monoclinic CaSrI4 [P2/m, no. 10], +2% biaxial strain in the (100) plane
functional: rev-vdW-DF2
remark: without LO-TO splitting
highest zone-center phonon frequency: 182 cm⁻¹

Hf3Rh2Cu [P4/mmm]
functional: hybrid DFT (HSE06)
remark: without LO-TO splitting
highest zone-center phonon frequency: 161 cm⁻¹

trigonal Al3Ga3P4As2 [P3m1, no. 156]
functional: DFT (r2SCAN)
remark: without LO-TO splitting
highest zone-center phonon frequency: 467 cm⁻¹

cubic triiron aluminide (Fe3Al) [Fm-3m, no. 225], +3.6% biaxial strain in the (111) plane
functional: PET-OMat-S (machine-learned potential)
remark: without LO-TO splitting
highest zone-center phonon frequency: 353 cm⁻¹

tetragonal Al5RhW4 [P4/m, no. 83]
functional: PET-OMAD-S (machine-learned potential)
remark: without LO-TO splitting
highest zone-center phonon frequency: 389 cm⁻¹

tetragonal ZnPt2Ag [I-4m2, no. 119]
functional: PET-OMat-S (machine-learned potential)
remark: without LO-TO splitting
highest zone-center phonon frequency: 178 cm⁻¹

tetragonal Mo3Hf [P4/mmm, no. 123]
functional: hybrid DFT (HSE06)
remark: without LO-TO splitting
highest zone-center phonon frequency: 246 cm⁻¹

W2PtRu [Amm2]
functional: DFT (PBEsol)
remark: without LO-TO splitting
highest zone-center phonon frequency: 228 cm⁻¹